Computed values

We ran r2SCAN+rVV10 on AgZn2AlTe4 in I-42m, No. 121 and found that its area fraction of {001} facets in the Wulff shape is 5.7 %.